First-principles data

When the reaction Al-O + NH3 → Al-NH2 + H-O of one molecule with one Al-O bond in glassy Al$_3$O$_3$N (3-bond average, typical sites) is calculated with r2SCAN on r2SCAN+rVV10 geometries (remark: the same calculation in r2SCAN+rVV10 missed its lab check on reaction energies; a learned potential made the glass; the search is unsure in glasses with a metal; at some sites the attacked bond doesn't fully break; at some sites it includes a lasting rearrangement of the glass), the energy change on reaction, starting from the free gas and the gas-free glass (negative when favoured) is 2.62 eV.
We ran rev-vdW-DF2//r2SCAN+rVV10 on the reaction AsH2C(CH3)3(g) → AsHC(CH3)3* + H* (dissociative adsorption) at the two atoms of one dimer (bare As and bare As) on clean AlAs(001)-c(4×4)β (the dimer is the middle one of its block, 1.28 nm² cell) (remark: not checked against measurements; other bonds change too) and found that its reaction energy ΔE, separated reactants → product is 0.78 eV.
We ran r2SCAN+rVV10 on the reaction Zr-O + H2 → Zr-H + H-O of one molecule with one Zr-O bond in amorphous Zr2Al2O7 (at one 2.21 Å bond picked as typical, with the attacked Zr bonded to 7 O, and the leaving O to 2 Al and 1 Zr at angles of 97° and 139° to the bond) (remark: this method missed its lab check on reaction energies; a learned potential made the glass; other bonds change too; the search is unsure in glasses with a metal; the attacked bond doesn't fully break) and found that its energy change on reaction, starting from the free gas and the gas-free glass (negative when favoured) is 2.01 eV.
We ran RPBE//rev-vdW-DF2 on the surface reaction CH$_3$CHCH$_2$* → CH$_2$CHCH$_2$* + H* over IrSi(011), Si-terminated, axes b < a < c, with a preadsorbed Cl density of 5.1 per nm² (1.57 nm² surface supercell) (remark: not checked against measurements) and found that its ΔE of reaction with adsorbates at infinite separation is 0.05 eV.
We ran optB88-vdW//rev-vdW-DF2 on the reaction Ta(NH2)Cp2* → TaCp2* + NH2* on N-terminated ε-TaN(10-11) (remark: this method puts whole depositions too far uphill) and found that its ΔE of reaction with adsorbates at infinite separation is -1.11 eV.
When Co(0001): cyclo[C(CH$_3$)(NCH$_3$)N(CH$_3$)SiH]* → cyclo[C(CH$_3$)(NCH$_3$)N(CH$_3$)Si]* + H* is calculated with RPBE//rev-vdW-DF2 (remark: not checked against measurements), the ΔE of reaction with adsorbates at infinite separation is -0.40 eV.
We ran rev-vdW-DF2 on the reaction Al(CH3CH(CH2)CH3)3* + Ni(tmeda)Cl2* → Al(CH3CH(CH2)CH3)3Cl* + Ni(tmeda)Cl* on Al-terminated NiAl(100) (tmeda: tetramethylethylenediamine) (remark: this method puts whole depositions too far uphill) and found that its ΔE of reaction with adsorbates at infinite separation is 0.00 eV.
When the reaction SiH2(g) + Cl* → SiH2Cl* (insertion in a surface bond) at a surface Ge atom on Cl-terminated Ge(001)-(2×1) (surface cell area 2.56 nm²) is calculated with rev-vdW-DF2//r2SCAN+rVV10 (remark: not checked against measurements; a structure isn't fully relaxed; other bonds change too), the reaction energy ΔE, separated reactants → product is -3.09 eV.
We ran RPBE//rev-vdW-DF2 on the surface reaction HfNBr$_3$_ads → HfNBr$_2$_ads + Br_ads on HfN(100), Hf/N termination (remark: this method puts whole depositions too far uphill) and found that its ΔE of reaction with adsorbates at infinite separation is 0.08 eV.
When the reaction OH* → H* + O* on Si/Ti-terminated C54-TiSi2(131) (axes a < b < c) is calculated with r2SCAN+rVV10//rev-vdW-DF2 (remark: not checked against measurements), the ΔE of reaction with adsorbates at infinite separation is -0.69 eV.
We ran rev-vdW-DF2 on the reaction Ti(C6H6)2* → Ti(cyclo[CCHCHCHCHCH])(C6H6)* + H* on Si/Ti-terminated Ti5Si3(0001) (remark: this method puts whole depositions too far uphill; the program warned about an electronic state) and found that its ΔE of reaction with adsorbates at infinite separation is -2.62 eV.
When the reaction SiH3(NiPr2) → SiH3* + NiPr2* (dissociative adsorption) on adsorbate-free Ta(110) (surface cell area 1.23 nm²) is calculated with rev-vdW-DF2//r2SCAN+rVV10 (remark: not checked against measurements; other bonds change too), the reaction energy ΔE, separated reactants → product is -3.67 eV.
We ran r2SCAN+rVV10//rev-vdW-DF2 on SiH$_4$* dissociation into SiH$_3$* and H* on Si-terminated Mo$_3$Si(110) with 17.7 preadsorbed F atoms per nm² (1.35 nm² surface supercell) (remark: not checked against measurements; the surface itself rearranges; it may split as it lands; the layer rearranges into a higher form than its reference, and a lower one may exist) and found that its ΔE of reaction with adsorbates at infinite separation is 1.76 eV.
When the reaction Ni(tmeda)Cl2* + Al* → Ni(tmeda)Cl* + AlCl* on Al-terminated Ni2Al3(10-11) (tmeda: tetramethylethylenediamine) is calculated with r2SCAN+rVV10//rev-vdW-DF2 (remark: this method puts whole depositions too far uphill), the ΔE of reaction with adsorbates at infinite separation is -0.29 eV.
We ran HSE06-D3(BJ)//r2SCAN+rVV10 on the etch step Cl(g) → Cl (on its neighbour Si), with none of the surface's bonds parted (the first reaction of Cl• near the C-Si back bond of (*Si)2(*SiCl)CCl; C in place of the reacting Si atom) on Si(100)-(2×1), with one Cl on each dimer atom (1.18 nm² cell) (remark: not checked against measurements; a structure isn't fully relaxed; its electronic state is in doubt; without the halogen atom's spin-orbit coupling) and found that its ΔE$_{rxn}$ (separated reactants → product) is -1.38 eV.
We ran rev-vdW-DF2 on the reaction CH3C(CH2)CH3* → CH3C(CH)CH3* + H* on Si-terminated Mo5Si3(110) (remark: not checked against measurements) and found that its ΔE of reaction with adsorbates at infinite separation is 0.17 eV.
We ran r2SCAN+rVV10//rev-vdW-DF2 on the surface reaction cyclo[C(CHC)CH(O)CHCCH](a) → CHCCHCH(O)CCHC(a) on the Rh(100) facet (remark: not checked against measurements) and found that its ΔE of reaction with adsorbates at infinite separation is -0.49 eV.
We ran rev-vdW-DF2 on the CHCHCHC* + O* → CCHCHC* + OH* step on the (100) surface of Ir (remark: not checked against measurements) and found that its ΔE of reaction with adsorbates at infinite separation is -0.23 eV.
When the reaction CH3NCHC(CH2)OH* → CH3NCHC(CH2)O* + H* on Ni/Si-terminated NiSi(010) (axes b < a < c) is calculated with RPBE//rev-vdW-DF2 (remark: not checked against measurements), the ΔE of reaction with adsorbates at infinite separation is -0.78 eV.
When the reaction Al-O + H2 → Al-H + H-O of one molecule with one Al-O bond in glassy Al$_2$SiO$_5$ (at one 1.7 Å bond selected for low transition-state and product energies, attacked Al coordinated by 4 O, leaving O by 2 Al, Al–O–Al angle 126°) is calculated with PBE0-D3(BJ) on r2SCAN+rVV10 geometries (remark: the same calculation in r2SCAN+rVV10 missed its lab check on reaction energies; a learned potential made the glass; the search is unsure in glasses with a metal; the attacked bond doesn't fully break), the energy change on reaction, starting from the free gas and the gas-free glass (negative when favoured) is 0.16 eV.
When the reaction SiH2I2* → SiHI2* + H* on Ni-terminated δ-Ni2Si(100) (axes b < a < c) precovered with 5.7 Cl per nm² (1.05 nm² cell) is calculated with optB88-vdW//rev-vdW-DF2 (remark: not checked against measurements; an adsorbed state may be short-lived; it may split as it lands), the ΔE of reaction with adsorbates at infinite separation is -0.47 eV.
We ran HSE06-D3(BJ)//r2SCAN+rVV10 on the etch step (*Cl)2(*PH)GaCl → the surface without it + GaCl3(g) (GaCl3 leaving; once the site has reacted with 3 HCl) on bare GaP(110) (1.25 nm² cell) (remark: not checked against measurements) and found that its net reaction energy after product desorption is 2.03 eV.
We ran r2SCAN+rVV10 on the etch step H(g) → H (on the site's neighbour Si), with the surface's Si-Si parted (the first reaction of H• near the Ge-Si back bond of (*Ge)(*Si)(*SiF)GeF) on fluorine-passivated Si$_{0.5}$Ge$_{0.5}$(100)-2×1 surface with a single F bonded to every dimer atom (near the site: one Si that starts bonded to Si at 2.34, Si at 2.37, Si at 2.37 and Ge at 2.40 Å, 1.22 nm² cell) (remark: not checked against measurements; one random arrangement of the alloy) and found that its ΔE (separated reactants → product) is -1.06 eV.
When the reaction Zr(CH2)* → Zr* + CH2* on Al-terminated D023-ZrAl3(110) is calculated with optB88-vdW//rev-vdW-DF2 (remark: this method puts whole depositions too far uphill), the ΔE of reaction with adsorbates at infinite separation is -0.02 eV.
We ran RPBE//rev-vdW-DF2 on N$_2$H$_4$* → 2 NH$_2$* on CH$_2$CHCHCH$_2$-precovered Ru(0001) (2.0 CH$_2$CHCHCH$_2$/nm²) (1.02 nm² surface supercell) (remark: not checked against measurements) and found that its ΔE of reaction with adsorbates at infinite separation is -1.78 eV.
We ran HSE06-D3(BJ)//r2SCAN+rVV10 on the reaction H* + H* → H2(g) (recombinative desorption) at two bonded surface atoms (Ga-H and As-H) on otherwise bare GaAs (110) face strained +3.0% parallel to the surface (surface cell area 1.44 nm²) (remark: not checked against measurements) and found that its reaction energy including product desorption is 0.25 eV, its ΔE$_r$ to the adsorbed product state, prior to desorption is 0.14 eV and its energy required to desorb the gaseous product is 0.11 eV.
We ran ωB97M-V//r2SCAN+rVV10 on the ligand transfer F* + MoO2Cl2 → Cl* + MoO2FCl, which hands Cl to a top La atom (originally bonded to 9 F) on LaF3(0001) (1.33 nm² cell) (remark: not checked against measurements; other bonds change too) and found that its ΔE (most strongly bound state found → separated products) is 1.45 eV.
When the reaction H* + H* → H2(g) (recombinative desorption) at two neighbouring top atoms (Ga-H and Ga-H) on H-covered GaN(0001), with one Sc atom in the nearest like top site that isn't bonded to the site (H-covered to 0.75 monolayer, 1.05 nm² periodic surface cell) is calculated with rev-vdW-DF2//r2SCAN+rVV10 (remark: not checked against measurements; the initial surface has a lower form), the reaction energy including product desorption is 1.21 eV and the ΔE$_r$ to the adsorbed product state, prior to desorption is 2.03 eV.
When the reaction HCOOH* → HCO* + OH* on Mo(110) precovered with 2.9 (CH3)3CN per nm² (1.75 nm² cell) is calculated with r2SCAN+rVV10//rev-vdW-DF2 (remark: not checked against measurements), the ΔE of reaction with adsorbates at infinite separation is -1.49 eV.
We ran optB88-vdW//rev-vdW-DF2 on the reaction CCHCO* → CHC* + CO* on Pt(111) (remark: not checked against measurements) and found that its ΔE of reaction with adsorbates at infinite separation is 0.07 eV.
When the reaction SiHI2* → SiHI* + I* on Si-terminated HfSi(210) (axes b < c < a) is calculated with optB88-vdW//rev-vdW-DF2 (remark: not checked against measurements; an adsorbate has partly split), the ΔE of reaction with adsorbates at infinite separation is -0.20 eV.
When the decomposition of adsorbed Si(CH$_3$)$_3$(OC(CH$_3$)(CHC(CH$_3$)(O))) to adsorbed Si(CH$_3$)$_2$(OC(CH$_3$)(CHC(CH$_3$)(O))) and adsorbed CH$_3$ on Ni(111) is calculated with rev-vdW-DF2 (remark: not checked against measurements), the ΔE of reaction with adsorbates at infinite separation is -0.33 eV.